Crystal; Space group; System; Functional; CBM effective mass [m0]
monoclinic C8H8N2O2; C2/c, monoclinic; at 3 GPa; OFR2; 1.64